Computed values

We ran DD-RSH-CAM on an Ar interstitial defect in cubic ordered InAs0.25P0.75 in #215 (ordered phase of the alloy) and found that its nearest-neighbour Ar–In distance, charge state +2 is 2.78 Å and its nearest-neighbour Ar–In distance, charge state 0 is 2.79 Å.